{"formula": "clean GaAs(110)", "case": "F atom (in F3S, which has no bond to the surface; bonded to S; F-S 1.53 Å) of reacted SF6 (split into F3S (with no bond to the surface) and 3 × F (on Ga)), at a coverage of 0.74/nm²", "xc": "r2SCAN+rVV10", "remark": "other products may be lower", "height above the adsorbate-free surface's top heavy atom [Å]": 2.8}
{"formula": "amorphous In-Ga-Zn oxide (In:Ga:Zn = 2:1:2)", "case": "O atom (bonded to 1 In, 1 Ga and 1 Zn; 3.83 Å from the defect) at an O vacancy holding one H (charge +1; as H on metal; the missing O was bonded to 1 In and 3 Zn; nearest metals Zn at 1.9 Å, Zn at 2.3 Å, Zn at 2.5 Å, In at 2.8 Å and Zn at 3.8 Å)", "xc": "r²SCAN", "remark": "such values missed their lab check; a learned potential made the glass", "quadrupole coupling C_Q of ¹⁷O [MHz]": 4.39, "field-gradient asymmetry η": 0.44}
{"formula": "amorphous HfO2 with 6.7 OH per nm²", "case": "surface Hf atom (bonded to 6 O, and to O of the adsorbate; 3.0 Å below the adsorbate-free surface's top heavy atom) beside the adsorbed product of the step O-AlMe2* + H2O → O-AlMe(OH)* + CH4 (earlier: AlMe3 monomer binds at O-H and loses Me as CH4), coverage 0.84 per nm²", "xc": "r2SCAN ΔSCF on r2SCAN+rVV10 geometries", "remark": "its lab check passed, but had no case like this; one small patch, and a learned potential made the glass; its calibration, in a metal, may not carry over; the product may have lower forms; less sure for a transition metal in a compound", "core-level Hf 4f7/2 binding energy (from the vacuum level of the adsorbate-free surface, calibrated to one measured line) [eV]": 21.01}
{"formula": "gas-phase ligand-exchange reaction HfI4 + TiCl4 → HfClI3 + TiCl3I", "xc": "ωB97M-V//ωB97X-D3(BJ)", "remark": "not checked against measurements", "reaction enthalpy at 298 K [kJ/mol]": -4.0, "Gibbs energy of reaction at 100 °C and 1 bar [kJ/mol]": -14.1, "Gibbs energy of reaction at 200 °C and 1 bar [kJ/mol]": -16.7, "Gibbs energy of reaction at 300 °C and 1 bar [kJ/mol]": -19.4, "Gibbs energy of reaction at 400 °C and 1 bar [kJ/mol]": -22.1}
{"formula": "cubic O3Y2", "case": "Sc_{Y}, Y site, CN = 6 (O), d_avg = 2.28 Å, M = 0 μB (q = 0), 1 μB (q = -1)", "xc": "HISS", "remark": "from an extrapolated curve; such values missed their lab check", "relaxation energy (charge -1, from the geometry of charge 0) [eV]": 1.41, "Huang Rhys factor (charge -1, from the geometry of charge 0)": 36}
{"formula": "amorphous In-Ga-Zn-O (In:Ga:Zn = 1:3:6)", "case": "In atom (bonded to 5 O; 3.78 Å from the defect) at interstitial H (charge -1; as a hydroxyl; nearest metals Zn at 2.5 Å, Ga at 2.5 Å, Zn at 2.5 Å, Ga at 2.7 Å and Zn at 3.0 Å)", "xc": "r²SCAN", "remark": "not checked against measurements; a learned potential made the glass; metals trap two of the electrons, and in HSE06 such forms are almost never as stable as charge +1; includes a lasting rearrangement of the glass; without the cell's charged background, about 0.2 eV higher per unit of positive charge; with the core hole its sign may differ", "initial-state In 1s binding-energy shift (relative to its element's mean in the defect-free film) [eV]": 0.39, "initial-state In 1s binding-energy shift (relative to the same atom without the defect) [eV]": 0.47}
{"formula": "hexagonal La2O3", "case": "(Al_{La} + N_{O}) complex, charge +4, at a 4-fold site of O, C1 symmetry, local vibrational mode: the 6th highest of 6", "xc": "r²SCAN", "remark": "its lab check passed, but had no case like this", "isotope shift of the harmonic wavenumber (¹⁵N in place of ¹⁴N at the defect's N) [cm-1]": -2.7}
{"formula": "Al3Ir", "sg": "P63/mmc", "case": "free-standing 0.43 nm thick (11-20) film, 2 atomic layers, 300 K, current along [1-100]", "xc": "PBEsol on rescaled r2SCAN geometries", "remark": "not checked against measurements", "ballistic conductance per width [G₀/nm]": 2.74, "ballistic conductance per cross-sectional area [×10¹⁵ S/m²]": 0.498, "ratio to the bulk's ballistic conductance per area": 1.88, "ratio to the bulk's conductivity (at the same constant relaxation time)": 1.24}
{"formula": "Cu2O", "sg": "Pn-3m", "case": "Mg on Cu's site next to Na on Cu's site, charge +1, atom: Mg with 4 O at 1.96 to 2.07 Å, part of the defect", "xc": "r2SCAN ΔSCF", "remark": "such values missed their lab check, which had only other elements; the frozen core may make Mg's shifts 10 to 20% too large", "core-level Mg 2p binding-energy shift (relative to Mg on Cu's site at charge +1) [eV]": -0.12, "initial-state part of the Mg 2p shift (relative to Mg on Cu's site at charge +1) [eV]": -0.12, "final-state (screening) part of the Mg 2p shift (relative to Mg on Cu's site at charge +1) [eV]": 0.00}
{"formula": "oxygen vacancy in amorphous indium–gallium–zinc oxide (In:Ga:Zn atomic ratio 2:3:1)", "case": "averaged over 11 sites with 1 In and 2 Ga around the O site", "xc": "HSE", "remark": "a learned potential made the glass; not checked against measurements", "lowest single-hop barrier (charge +2, the vacancy moves) [eV]": 0.78}
{"formula": "α-Ge", "case": "(Bi_{Ge} + P_{Ge}) complex, net magnetization 0 μB (q = +2), 1 μB (q = +1)", "xc": "DD-r2SCAN", "remark": "one charge is never the lowest (negative U); the pair isn't bound at some charges; such barriers missed their lab check, and real ones can be far lower", "classical capture barrier from the configuration-coordinate curves (hole capture at charge +1) [eV]": 0.00}
{"formula": "SiO2 film on the Si(111) substrate in model 2", "case": "Si atom (bonded to 1 O at 1.55 Å and 3 Si at 2.36 to 2.41 Å; 1.5 Å from the defect's centre; 0.7 Å into the Si from the interface) at an O dangling bond (backed by one Si) (charge -1; 0.8 Å into the amorphous SiO2 from the interface) in a stack", "xc": "r2SCAN ΔSCF on HSE06 geometries", "remark": "atoms' shifts narrowly missed their lab check; one small model of the interface; the frozen core made Si's shifts 12% too large in test molecules", "core-level Si 2p binding-energy shift (relative to the mean line inside the Si without the defect) [eV]": -0.77}
{"formula": "aqueous reaction [WO3(OH)]⁻ + C6H5NO2 → [WO2(C6H4NO2)(OH)2]⁻", "case": "ligand, in any protonation state: picolinate", "xc": "ωB97M-V/C-PCM//B3LYP-D4 with no outer waters", "remark": "not checked against measurements, and ωB97M-V/SMD's mean absolute error on binding constants is 9.3 log units", "log10 of the equilibrium constant at 25 °C": 9.2}
{"formula": "Fe segregated at the Σ5 (210)[001] symmetric tilt grain boundary in bcc Mo", "case": "Mo substitutional site, 0.6 Å off the boundary plane, 1 solute/0.89 nm²", "xc": "r²SCAN", "remark": "this method missed its lab check", "segregation energy from a substitutional site in bulk Mo (negative if bound) [eV]": -0.59}
{"formula": "LaF3(0001) surface", "case": "reaction La(CF3COO)* + 2 F* → La vacancy + LaF2(CF3COO)(g) at a top La atom (originally bonded to 9 F), 1.33 nm² surface cell", "xc": "rev-vdW-DF2//r2SCAN+rVV10", "remark": "not checked against measurements", "desorption energy of the etch product [eV]": 5.25}
{"formula": "Nd-doped layered hexagonal GaN (25% of cation sites, layers held flat)", "case": "σ = 0, single SQS configuration, Ga36Nd12N48", "xc": "GGA-PBEsol", "remark": "the same calculation in HSE06 missed its lab check; 4f levels left out", "calculated band gap (counting any defect levels) [eV]": 0.79}
{"formula": "H3O⁺-mediated Ga–Sb bond hydrolysis in Ga(OH)2(H2O)–SbH2 (GaSb cluster model) in aqueous solution", "case": "1 M etchant, +3 explicit H2O, hydrolytic cleavage", "xc": "ωB97M-V/C-PCM//B3LYP-D4", "remark": "this method missed its lab check; includes the metal's uptake of water; the metal may hold too few waters", "Gibbs energy of the intermediate relative to the separated reactants (with the bond whole and no new group other than water on the metal, 25 °C) [kJ/mol]": 44.4, "Gibbs energy of the product complex relative to the separated reactants (25 °C) [kJ/mol]": 20.7}
{"formula": "N on O's site near the interface of amorphous Al2O3 on amorphous InGaZnO4", "case": "6.6 Å into the amorphous InGaZnO4 from interface 2, at a site bonded to 2 Ga + 1 In + 1 Zn", "xc": "HISS", "remark": "one site in one model; shallow levels aren't counted; includes a wider rearrangement of the stack; a more oxidized form may be more stable", "stable charge with the Fermi level at the VBM of amorphous InGaZnO4 [e]": 5, "stable charge with the Fermi level at the CBM of amorphous InGaZnO4 [e]": -1}
{"formula": "Al3Ni2", "sg": "P-3m1, No. 164", "case": "Be diffusion by exchange with a vacancy, Ni-site substitutional–vacancy pair, vacancy also on the Ni site", "xc": "r²SCAN", "remark": "not checked against measurements; the whole cell distorts, so it may depend on the cell's size; an upper bound; activation energies built on it missed their lab check", "migration barrier (within the (001) plane) [eV]": 2.72, "upper bound on the migration barrier (in all three dimensions) [eV]": 2.82, "top of the highest hop in which the guest moves (above the lowest guest-vacancy pair) [eV]": 2.33}
{"formula": "wurtzite GaN", "sg": "P63mc, No. 186", "case": "(P_{N} + Ga_{i}) complex, net magnetization 0 μB (q = +3), 1 μB (q = +2), metastable geometry for q = +3", "xc": "HSE", "remark": "one charge is never the lowest (negative U); such values missed their lab check", "emission width at 0 K (electron capture at charge +3) [eV]": 0.32, "emission width at 0 K (hole capture at charge +2) [eV]": 0.36}
{"formula": "wurtzite AlN with Li on 8.33% of the cation sites and Ta on 8.33% of the cation sites", "case": "stress-free, one quasi-random Al40Li4Ta4N48 cell, lowest unconstrained path found for polarization reversal in 48 formula units", "xc": "GGA-PBEsol", "remark": "not checked against measurements", "switching barrier [meV per formula unit]": 57.5}
{"formula": "interstitial O near the interface of HfO2/SiO2 on Si(001)", "case": "2.7 Å into the amorphous SiO2 from interface 2, the first interface of SiO2 with HfO2, bonded to 2 Si at charge -1, bonded to 2 Si at charge -2", "xc": "HSE", "remark": "one site in one model; its rebonding leaves an atom further out short of a bond; this method missed its lab check", "isotropic Si-29 hyperfine coupling of the atom with the most spin (charge state -1) [MHz]": -260.3}
{"formula": "β-Si3N4(0001) covered with NH2 (6.0 nm⁻²) and NH (6.0 nm⁻²)", "case": "band of the antisymmetric N-H stretch of weakly hydrogen-bonded NH2 bonded to Si (one mode per cell) at the reacting site after the step N-H* + Hf(NEtMe)4 → N-Hf(NEtMe)3* + HNEtMe, cell area 1.5 nm²", "xc": "r2SCAN+rVV10", "remark": "not checked against measurements; the product may have lower forms", "infrared intensity (per cell, field normal to the surface) [km/mol]": 0.1}
{"formula": "amorphous In-Ga oxide (In:Ga = 1:1)", "case": "O atom (bonded to 3 In and 1 Ga; 3.20 Å from the defect) at an O vacancy holding two H (charge +2; as one H on metal and a hydroxyl; the missing O was bonded to 2 In and 1 Ga; nearest metals Ga at 1.8 Å, In at 2.3 Å, In at 2.9 Å, In at 3.7 Å and Ga at 3.7 Å)", "xc": "LAK on r2SCAN geometries", "remark": "such values missed their lab check; a learned potential made the glass; the sign means little, as η is near 1", "quadrupole coupling C_Q of ¹⁷O [MHz]": -1.38}
{"formula": "reaction [Ce(H2O)8]³⁺ + C9H6NO⁻ ⇌ [Ce(C9H6NO)(H2O)6]²⁺ + 2 H2O in aqueous solution", "case": "ligand, in any protonation state: 8-hydroxyquinolinate", "xc": "r2SCAN-D4/SMD//B3LYP-D4 with 12 explicit outer waters", "remark": "the same calculation in ωB97M-V/SMD missed its lab check; the method's mean absolute error on like measurements is 2.9 log units; Ce's f orbital was held fixed, which can move it by several kJ/mol", "log10 of the binding constant at 25 °C": 7.6}
{"formula": "diamond cubic Si", "sg": "Fd-3m, No. 227", "case": "(Ge_{Si} + Zn_{Si}) complex, net magnetization 1 μB (q = -1), 0 μB (q = -2)", "xc": "r²SCAN", "remark": "such energies were too low in their lab check", "vertical emission energy if radiative (electron capture at charge -1) [eV]": 0.21, "vertical photoionization energy (electron release from charge -2) [eV]": 0.34, "vertical emission energy if radiative (hole capture at charge -2) [eV]": 0.43, "vertical photoionization energy (hole release from charge -1) [eV]": 0.56}
{"formula": "reaction Mo(C6H6)2* → Mo(cyclo[CCHCHCHCHCH])(C6H6)* + H* on Si-terminated tetragonal MoSi2(112) precovered with 4.8 CH3 per nm²", "case": "surface cell area 1.65 nm²", "xc": "harmonic transition-state theory on optB88-vdW//rev-vdW-DF2", "remark": "the same calculation in rev-vdW-DF2 missed its lab check on clean surfaces' barriers; the barrier may be too high, as the path starts above the reactants' lowest state; the barrier may be too low, as DFT didn't follow the whole path; DFT didn't follow the whole path; may be too fast, as any rise to the separated fragments isn't counted", "log10 of the forward rate constant in s⁻¹ (200 °C)": -2.1, "log10 of the forward rate constant in s⁻¹ (300 °C)": 0.4, "log10 of the forward rate constant in s⁻¹ (400 °C)": 2.1, "log10 of the reaction probability per collision from the gas (300 °C, if the layer doesn't block it)": -10.4}
{"formula": "Cl at the coincidence boundary between Ru (0001) and trigonal α-quartz SiO2 (0001) terminated by O", "case": "one solute per 0.82 nm² of interface, lattice-matched at 13:4 surface cells with a 13.9° twist, mismatch strain of -0.9% and -0.9% taken up by SiO2", "xc": "r²SCAN", "remark": "not checked against measurements; an idealized interface, with no sites tried inside the SiO2; a lower, rearranged form isn't counted; may depend strongly on the coverage", "segregation energy from a substitutional site in bulk Ru (negative if bound) (most stable site) [eV]": -3.69}
{"formula": "monoclinic Ga2O3", "case": "(Li_{Ga} + Zn_{Ga}) complex, charge 0, spin 1/2, on the Ga site with 4 O at a mean 1.84 Å and the Ga site with 4 O at a mean 1.84 Å, about C1 symmetry, nucleus: O with 2 Ga at 1.85 to 1.96 Å and 1 Zn at 1.94 Å, 2.28 Å from the atom with the most spin", "xc": "PBEsol on HSE06 geometries", "isotropic ¹⁷O hyperfine coupling a [MHz]": -58.0, "axial ¹⁷O hyperfine coupling b (A∥ = a + 2b) [MHz]": -54.7, "quadrupole coupling eQVzz/h of ¹⁷O [MHz]": 1.98, "net spin on the atom (in its Voronoi cell) [electrons]": 0.344}
{"formula": "β-ZrF4(100) with one extra ZrF4 unit", "case": "ligand transfer F* + CCl4 → Cl* + CFCl3, which hands Cl to the added Zr atom (originally bonded to 6 F), 1.54 nm² surface cell", "xc": "HSE06-D3(BJ)//r2SCAN+rVV10", "remark": "not checked against measurements", "adsorption energy before reaction (negative if bound) [eV]": -0.39, "reaction energy (from the separated reactants to the separated products) [eV]": 0.17, "reaction energy (from the separated reactants to the adsorbed products, before desorption) [eV]": -0.21, "desorption energy of the gaseous product [eV]": 0.38, "reaction energy (from the separated reactants to the separated products, in the surface's lowest form found) [eV]": 0.02}
{"formula": "cyclo[C(O)CCCHCHCH](ads) → CCCHCHCHCO(ads) on Ir(100)", "xc": "optB88-vdW//rev-vdW-DF2", "remark": "not checked against measurements", "reaction energy (each species adsorbed separately) [eV]": -0.56}
{"formula": "CdS", "sg": "F-43m, No. 216", "case": "sheared along [11-2] on (111), cell otherwise free to relax", "xc": "GGA-PBEsol", "true shear stress (at 1.4% shear strain) [GPa]": 0.17, "true shear stress (at 3.5% shear strain) [GPa]": 0.40, "true shear stress (at 7% shear strain) [GPa]": 0.75, "true shear stress (at 10.5% shear strain) [GPa]": 1.04, "true shear stress (at 14% shear strain) [GPa]": 1.29, "true shear stress (at 17.5% shear strain) [GPa]": 1.49}